First-principles data

PET-OMAD-S (machine-learned potential) gives a (110)-oriented tetragonal molybdenum monoboride surface (4.4 Å thick film) a surface formation energy of 2.94 J/m2.

SevenNet-l3i5+D3(BJ) (machine-learned potential) gives a (11-20)-oriented AlCdInO4 surface (No. 160) (8.4 Å thick film) a surface formation energy of 1.09 J/m2.

DFT (r2SCAN) gives the (11-20) surface of HgCd2S2Se (P3m1) (4.3 Å film) (remark: doubtful: it includes the strain energy of another functional's geometry) a surface formation energy of 0.29 J/m2.

SevenNet-l3i5 (machine-learned potential) predicts that a (10-10)-oriented C2HfTa surface (No. 166) (4.6 Å thick film) has a surface formation energy of 3.57 J/m2.

DFT (r2SCAN) gives a (11-20)-oriented dibarium nitride surface (No. 166) (7.9 Å thick film) (remark: doubtful: it includes the strain energy of another functional's geometry) a surface formation energy of 0.23 J/m2.

DFT (PBEsol) gives the (001) surface of LiGaO2 (P41212) (8.0 Å film) a surface formation energy of 1.45 J/m2.

DFT (LDA) gives a (0001)-oriented hcp rhodium metal surface (No. 194) (15.2 Å thick film) (remark: doubtful: it includes the strain energy of another functional's geometry) a surface formation energy of 2.56 J/m2.

r2SCAN+D4 gives a (11-20)-oriented delafossite copper gallium oxide surface (8.9 Å thick film) a surface formation energy of 1.39 J/m2.